Computed values

Hf6Co2Ir [Immm] | r2SCAN | volume per atom: 18 Å3/atom